Simulation summary

We ran DFT-PBEsol on HCdOBr [P6$_3$mc, No. 186] and found that its energy of formation is -1.1 eV/atom.